According to AM05, HfTi2Mo [Immm] (remark: doubtful: it includes the strain energy of another functional's geometry) has a formation enthalpy of -0.05 eV per atom.
According to HSE06, Cd2MgAs2 [P-3m1] (remark: doubtful: it includes the strain energy of another functional's geometry) has a formation enthalpy of -0.32 eV per atom.